{"formula": "LiBiO₃", "sg": "R-3, no. 148", "xc": "DFT-PBE", "highest zone-centre vibration of the computed cell [cm⁻¹]": 520.3}
{"formula": "ZnHgB₄C₂Si₂", "sg": "Pm, no. 6", "xc": "PET-MAD-S 1.6 (machine-learned potential)", "highest zone-centre vibration of the computed cell [cm⁻¹]": 1062}
{"formula": "MgZn3O4", "sg": "Pm-3m", "xc": "DFT-PBE", "highest zone-centre vibration of the computed cell [cm⁻¹]": 462.9, "energy of mixing from ZnO and MgO in the Fm-3m structure [meV/atom]": -9.011}
{"formula": "Y2GaAlN4", "sg": "Cm", "xc": "DFT-r2SCAN", "highest zone-centre vibration of the computed cell [cm⁻¹]": 710.7}
{"formula": "Tl₂Ga₂Te₃Se", "sg": "Fmm2, no. 42", "xc": "SevenNet-l3i5 (machine-learned potential)", "highest zone-centre vibration of the computed cell [cm⁻¹]": 227.1, "energy of mixing from TlGaTe2 and TlGaSe2 in the I4/mcm structure [meV/atom]": 3.396}
{"formula": "YScAlInN4", "sg": "Pmm2", "xc": "DFT-PBE", "highest zone-centre vibration of the computed cell [cm⁻¹]": 623.4, "hole mass (harmonic mean over directions) [m_e]": 0.631}
{"formula": "Li₈Ag₄Bi₃Sb", "sg": "P-43m, no. 215", "xc": "DFT-PBEsol", "highest zone-centre vibration of the computed cell [cm⁻¹]": 309.0}
{"formula": "Ga4SbP3", "sg": "P-43m", "xc": "optB88-vdW", "highest zone-centre vibration of the computed cell [cm⁻¹]": 323.8, "energy of mixing from GaSb and GaP in the F-43m structure [meV/atom]": 57.97}
{"formula": "zinc-blende AlP", "sg": "F-43m", "xc": "DFT-PBEsol", "highest zone-centre vibration of the computed cell [cm⁻¹]": 433.9}
{"formula": "Al₂SbAs", "sg": "P3m1, no. 156", "xc": "DFT-PBEsol", "highest zone-centre vibration of the computed cell [cm⁻¹]": 354.2}
{"formula": "Ba6SiGeO10", "sg": "I-42m", "xc": "DFT-PBEsol", "highest zone-centre vibration of the computed cell [cm⁻¹]": 866.4}
{"formula": "rock-salt SnS", "sg": "Fm-3m", "xc": "DFT (LDA)", "highest zone-centre vibration of the computed cell [cm⁻¹]": 121.0}